Calculated properties

MnIr3 (space group I4/mmm), neutral Ir vacancy (site 2 of 2), 32-atom cell by PBEsol -> DOS within ~0.4 eV of EF 0.923 states/eV per atom, net magnetic moment of the simulation cell (spin only) 0.000 Bohr magnetons, maximum site-projected spin moment 2.693 Bohr magnetons
TaSe2H (space group R3m) by LAK (remark: doubtful: it includes the strain energy of another functional's geometry) -> E_f -0.75 eV/atom
Sc2Ag2Al (space group Cmmm), (110) surface, d_slab = 8.4 Å by LDA -> workfunction 3.45 eV
Cs2PdH4 (space group P42/mnm), (100) surface, d_slab = 12.2 Å by HSE06 -> IP 4.85 eV
Ca2CdBi2 (space group Cmc21) by HISS -> calculated minimum direct band gap 0.639 eV
ordered CuS0.5Te0.5 (space group P4mm) by r2SCAN+D3(BJ) -> atomic volume 19.1 A^3/atom
MgNbOsGa (space group F-43m), (110) surface, d_slab = 15.5 Å by MACE-MPA-0 (machine-learned potential) -> γ_surf 1.56 J m⁻²
MgBe2Te3 (space group Cc), Au substituting for Be (site 1 of 2), 1 in 12 by HSE06 -> calculated largest Eg near the Fermi energy 2.000 eV, net magnetic moment of the simulation cell (spin only) 1 Bohr magnetons, maximum site-projected spin moment 0.170 Bohr magnetons
La4Ni3Sb8 (space group P-4m2), Bi_Sb center (site 3 of 4), 12.5% Bi doping by r2SCAN -> lattice parameter a 4.441 Å, cell parameter along the c axis 20.02 Å, average distance from the dopant site to its 2 nearest neighbors 2.560 Å, lattice volume change on a per-atom basis 0.838 %
W3RhB3 (space group Cmcm), v_W× center (4-fold site), simulation box of 42 atoms by HSE06 -> DOS within ~0.4 eV of EF 0.313 states/eV per atom
Sc8C3N (space group R-3m), v_N× center, supercell size: 48 atoms, reference: pure elements by GAM (remark: doubtful: it includes the strain energy of another functional's geometry) -> energy of formation 2.78 eV
ordered BeZnTe1.5S0.5 (space group Cm) by PET-MAD-S 1.6 (machine-learned potential) -> GH 31.48 GPa, Young's modulus E in the Hill approximation 79.44 GPa, highest Gamma-point phonon wavenumber of the calculated cell 486.6 cm-1, ΔH_mix relative to BeZnTe2 (R3m) and BeZnS2 (R3m) 83.89 meV/atom, Voigt-Reuss-Hill Poisson ratio ν_VRH 0.262, aggregate compressional wave velocity VP 4.411 km/s
Ta2Nb2MoP5 (space group P-6m2), Pb_Ta center, sublattice concentration 1/6 by r2SCAN -> lattice parameter a 3.332 Å, cell parameter along the c axis 16.66 Å, average distance from the dopant site to its 6 nearest neighbors 2.724 Å, lattice volume change on a per-atom basis 2.775 %
Ca2MgPt7P3 (space group I-4m2), v_Pt× center (site 4 of 4), simulation box of 26 atoms by r2SCAN -> mean outward NN displacement Δr around the defect -0.034 Å, maximum host-atom displacement 0.105 Å
CuPbAsO4 (space group P-1), (010) surface, 11.4 Å film by HLE16 -> CBM depth below vacuum 4.19 eV
CaHe2ZrF6 (space group Fm-3m) by r2SCAN+D3(BJ)-ATM (remark: doubtful) -> direction-averaged hole mass mh (harmonic mean) 4.600 m_e
V5Sn (space group Cmmm), (100) surface, 8.7 Å film by HSE06 -> DOS within ~0.2 eV of EF 0.721 states/eV per atom
In2Ga2Al3Sb7 (space group Imm2) by HSE06 -> lattice parameter a 4.431 Å, lattice parameter b 31.04 Å, cell parameter along the c axis 6.256 Å
tin sesquiselenide (space group Pnma), (001) surface, d_slab = 21.4 Å by MS1 (remark: doubtful: it includes the strain energy of another functional's geometry) -> γ_surf 0.04 J m⁻²
Zr3Rh2PdAl3 (space group P-62m), (10-10) surface, d_slab = 12.3 Å by r2SCAN -> γ_surf 2.17 J m⁻²
corundum-type V2O3 (space group R-3c), Pb substituting for V, 1 in 16 by PBEsol (remark: doubtful) -> energy of substitution 5.28 eV
Cu10AlZn3Ga2 (space group Amm2) by r2SCAN (remark: doubtful: it includes the strain energy of another functional's geometry) -> E_f -0.11 eV/atom
BaRuO4 (space group P21/c) by r2SCAN (remark: doubtful) -> calculated largest Eg near the Fermi energy 1.542 eV
Sb5Se8 (space group F-43m) by r2SCAN -> lattice parameter a 11.83 Å